Simulation summary

formula; space group; theory; remark; K_0 [GPa]
tetragonal TaWO4; #109; PET-OMat-S (machine-learned potential); doubtful: it relaxed to a cell whose proportions differ from the given one's by over 8%; 201